Calculations on Y6As2Te3S [No. 12] with r²SCAN+rVV10 yield an electronic density of states N(E_F) with SO coupling of 0.33 per eV per atom. With r²SCAN, we obtain for Ba6Ag5Zn [No. 65] an avg. Bader charge (Ba) of 1.12 e, an avg. Bader charge (Ag) of -1.13 e and an avg. Bader charge (Zn) of -1.07 e. Calculations on C14H15Cl2HgN3 [No. 2] with r²SCAN+rVV10 yield an energy offset between the first and second valence bands of 0.02 eV. Calculations on Cu4Au [No. 12] with r²SCAN yield an atomic volume of 12.8 Å^3/atom.